[MACE-MPA-0 (machine-learned potential)] monoclinic PdCo2NiGe4 (Pm): volume = 14.1 Å³/atom
[r2SCAN meta-GGA] tetragonal TiTaRu2Si4 (P4mm): density of states within about 0.2 eV of the Fermi level = 0.604 states/eV per atom
[r2SCAN+D3(BJ)] monoclinic HfTiVSe6 (Cm), -3% uniaxial deformation along [010]: longest distance from Hf to its first shell of neighbours = 2.667 Å, mean transverse strain = 0.833 %
[GW (G₀W₀@r2SCAN)] Mg2Zn4S5Te (P3): calculated band gap = 3.78 eV
[DFT (PBEsol)] tetragonal Zr2FePd (P4/mmm), ferromagnetic alignment: volume = 16.8 Å³/atom
[DFT (PBEsol)] rhombohedral CdGa4Bi4Se (R3m): volume = 31.1 Å³/atom
[HSE06+D3] orthorhombic OsCl4 (Cmmm), +1% (001) biaxial strain: net moment = 0.00 μB/atom
[r2SCAN meta-GGA] monoclinic Ag3HfF7 (Cm) (remark: doubtful): hole mass (harmonic mean over directions) = 6.343 m_e
[rVV10] triclinic C4N5Se3 (P-1), keeping the C4N5S3 lattice: density of states within about 0.4 eV of the Fermi level = 0.176 states/eV per atom
[TASK] orthorhombic Ru3Pd3Al5Sn (Cmm2), -0.5% (001) biaxial strain: calculated band gap = 0.00 eV
[SevenNet-0 (machine-learned potential)] trigonal CaLa2Se3 (P-3m1) (remark: without LO-TO splitting): top optical phonon = 172 cm-1
[HSE06 hybrid DFT] tetragonal Rb2PbF2I4 (I4/mmm): calculated band gap = 1.30 eV